Simulation summary

Ba2CaMgZn2Se6 (C2/m) by rev-vdW-DF2 (remark: doubtful: it includes the strain energy of another functional's geometry) => mixing energy relative to BaCaZnSe3 and BaMgZnSe3 in the Cmcm structure 0.222 meV atom⁻¹